Computed values

Compound, Symmetry, Method, Cell volume per atom [Å³/atom]
Si3GeSn2, I-4m2, GFN1-xTB (tight binding), 25.7